DFT results

Compound  Case  Functional  Remark  Result
SiCH3* → CH3* + Si* on Co(0001)  -  harmonic transition-state theory on optB88-vdW//rev-vdW-DF2  the same calculation in rev-vdW-DF2 missed its lab check on barriers  log10 of the forward rate constant in s⁻¹ (200 °C) -1.4; log10 of the forward rate constant in s⁻¹ (300 °C) 1.0; log10 of the forward rate constant in s⁻¹ (400 °C) 2.7; log10 of the backward rate constant in s⁻¹ (300 °C, per site at unit coverages) 6.7
Pca21-phase ZrO2 doped with 6.25% La and 6.25% Gd (cation-site basis) and containing 3.12% compensating O vacancies (O-site basis)  fully relaxed, one Zr28La2Gd2O62 special quasirandom structure (SQS), single-domain, x_1 along the long axis and x_3 along P, with P referenced to fluorite  PBEsol  not checked against measurements; the polar phase is strongly distorted  elastic constant C11 293 GPa; elastic constant C22 364 GPa; elastic constant C33 360 GPa; elastic constant C23 133 GPa; elastic constant C13 99 GPa; elastic constant C12 132 GPa
bare Mo(110) slab  reaction SiH3(NiPr2) → SiH2(NiPr2)* + H* (SiH3(NiPr2) = (diisopropylamino)silane) at a full inhibitor layer of butanethiol (bound by BuSH → C4H9S* + ½ H2; 5.9 per nm²), less one molecule per cell,, in-plane cell area 1.54 nm², pressure of the gas 10 Pa  transition-state theory on rev-vdW-DF2//r2SCAN+rVV10  not checked against measurements; from a constrained structure, not a true saddle; other bonds change too; the top may be a constrained point on the way into the layer; with estimated vibrations  log10 of the net rate per site in s⁻¹, ignoring competing reactions (150 °C) -14.2; log10 of the net rate per site in s⁻¹, ignoring competing reactions (250 °C) -11.8; log10 of the net rate per site in s⁻¹, ignoring competing reactions (350 °C) -10.1
InCl3 adsorbed on Si(100)-(2×1), with one H on each dimer atom  coverage 0.85 per nm², reacted: 1 of its Cl on 1 Si, its In on 1 Si, inserted into a surface bond, and in the surface 1 Si-Si bond opened  HSE06-D3//r2SCAN+rVV10  not checked against measurements; counts from the monomer, though the vapour can be largely dimers; other products may be lower  reactive adsorption energy from the gas (negative if exothermic) -1.14 eV